Simulation summary

[harmonic transition-state theory on RPBE//rev-vdW-DF2] dissociation step *BH₂N(CH₃)₂ → *N(CH₃)₂ + *BH₂ on the (321) facet of Mo: log10 of the forward rate constant in s⁻¹ at 200 °C = 5.5, log10 of the forward rate constant in s⁻¹ at 300 °C = 7.0, log10 of the forward rate constant in s⁻¹ at 400 °C = 8.0, log10 of the reverse rate constant in s⁻¹ at 300 °C, per site at unit coverages = 0.1, log10 of the probability of reaction per surface impingement from the gas at 300 °C = -0.1